First-principles data

Crystal; Space group; System; lab value; Method; Remark; Theoretical bandgap [eV]
Sr2ScRuO6 (strontium scandium ruthenium oxide); R-3, no. 148; -; -; PBE; doubtful: the gap is so narrow that the bands may be crossed or inverted; 0.02
InGaAlP3 (indium gallium aluminum phosphide); Imm2, no. 44; (010)-oriented surface, 5.9 Å film; -; HSE06@PBE; -; 1.03
Zn5Se4Te(100) surface; I-4m2, no. 119; 8.1 Å film; -; BLYP+D3(BJ); -; 1.66
Ga2Al2N2AsP; P2, no. 3; -; -; PBEsol; -; 0.00
CsCl-type LiPb(110) surface; -; 14.9 Å film; -; PBE+D3; -; 0.00
Mo2Te3S; Cm, no. 8; 2D form, 2 layers; -; rVV10; -; 0.58
Al5InP3As3; Cm, no. 8; -; -; HSE06@PBE; -; 1.93
In2Al3GaN6 (indium aluminum gallium nitride); P1, no. 1; -; -; PBEsol; -; 1.96
Hf3Se5S; -; 2D form; -; optB86b-vdW; -; 0.88
AlN (aluminium nitride); Fm-3m, no. 225; -; AlN (hexagonal, P63mc): band gap 6.28 eV (0 K); LDA; -; 4.67
GaBAl2As2Sb2(010) surface; Cm, no. 8; 10.0 Å film; -; PBE0@PBE; -; 1.91
MgZnBr4 (magnesium zinc bromide); -; 2D form; -; PBEsol+D3(BJ); -; 3.84